formula; symmetry; case; method; theoretical VBM–CBM gap [eV]; observed
kesterite Cu2ZnSnSe4; I-4; (110) biaxial strain, ε = +1.5%; hybrid DFT (HSE06); 0.7; unstrained Cu2ZnSnSe4 (I-4): band gap 1.05 eV (single crystal, electrolyte electroreflectance)
orthorhombic Hg2Zn2STe3; Pmmm; -; GAM; 0.0; -
monoclinic Hg2Tl4SeO; P2/m; -; SG4; 0.0; -
tetragonal BaMg2Ag4; I4/mmm; -; BEEF-vdW; 0.0; -